DFT results

At the transition-state theory on rev-vdW-DF2//r2SCAN+rVV10 level, tetrakis(tert-butoxo)hafnium adsorbed on a full inhibitor layer of butanethiol (bound by BuSH → C4H9S* + ½ H2; 6.1 per nm²) on bare W(110) (1.48 nm² cell, gas at 10 Pa) (remark: not checked against measurements; with estimated vibrations) shows a log10 θeq of the intact molecule at 250 °C, neglecting reactions of -12.6. At the transition-state theory on r2SCAN+rVV10 level, bis(ethylcyclopentadienyl)ruthenium adsorbed on a full inhibitor layer of 1-hexene (bound by BuCHCH2 → C6H11* + ½ H2; 2.7 per nm²) on clean copper (111) surface (1.48 nm² cell, gas at 10 Pa) (remark: not checked against measurements; with estimated vibrations) shows a log10 θeq of the intact molecule at 250 °C, neglecting reactions of -6.5. At the transition-state theory on HSE06-D3(BJ)//r2SCAN+rVV10 level, tricarbonyl(trimethylenemethane)ruthenium adsorbed on a full inhibitor layer of pyridine (bound by pyridine → C5H4N* + H*; 2.0 per nm²) on amorphous MoO3 with 4.1 OH per nm² (a model of molybdenum's native oxide) (1.46 nm² cell, gas at 10 Pa) (remark: not checked against measurements; a structure isn't fully relaxed; one patch of a glass that a learned potential made; with estimated vibrations) shows a log10 θeq of the intact molecule at 250 °C, neglecting reactions of -5.3. According to transition-state theory on HSE06-D3(BJ)//r2SCAN+rVV10, Si(NCO)4 adsorbed on a full inhibitor layer of (dimethylamino)trimethylsilane (bound by SiMe3(NMe2) + H* → SiC3H9* + C2H7N; 2.8 per nm²) on a-SiO2 with an OH site density of 4.1 sites/nm² (1.45 nm² cell, gas at 10 Pa) (remark: not checked against measurements; one patch of a glass that a learned potential made; the slab has a lower form; with estimated vibrations) has a log10 θeq of the intact molecule at 250 °C, neglecting reactions of -7.2. At the transition-state theory on r2SCAN+rVV10 level, bis(cyclopentadienyl)ruthenium adsorbed on β-Si3N4(0001) with 6.0 Cl and 6.0 NH per nm² (1.50 nm² cell, gas at 10 Pa) (remark: not checked against measurements) shows a log10 θeq of the intact molecule at 250 °C, neglecting reactions of -8.8. At the transition-state theory on ωB97M-V//r2SCAN+rVV10 level, tricarbonyl(2,3-dimethylbutadiene)ruthenium adsorbed on hydroxylated monoclinic HfO2(-111), with 2.3 terminal OH and 2.3 bridging OH per nm² (1.31 nm² cell, gas at 10 Pa) (remark: not checked against measurements) shows a log10 θeq of the intact molecule at 250 °C, neglecting reactions of -5.2. According to transition-state theory on rev-vdW-DF2//r2SCAN+rVV10, MoCl5 adsorbed on a full inhibitor layer of octylphosphonic acid (bound by OctPO3H2 → PC8H18O3* + ½ H2; 5.0 per nm²), less one molecule per cell, on bare TiN(100) (1.78 nm² cell, gas at 10 Pa) (remark: not checked against measurements; each molecule is taken to wait as the bound ion; the adsorbed precursor is ionized, so this holds only at about one per cell; with estimated vibrations) has a log10 θeq of the intact molecule at 400 °C, neglecting reactions of -4.5. At the transition-state theory on HSE06-D3(BJ)//r2SCAN+rVV10 level, H2 adsorbed on O-Co(C5H5)*-modified a-Al2O3 (7.2 OH per square nanometre), the chemisorbed product of O-H* + CoCp2 → O-Co(C5H5)* + CpH (1.11 nm² cell, gas at 10 Pa) (remark: not checked against measurements; includes a rearrangement of the surface; its electronic state is in doubt; one patch of a glass that a learned potential made; the precursor's own reaction is doubtful; the slab has a lower form) shows a log10 θeq of the intact molecule at 250 °C, neglecting reactions of -11.3.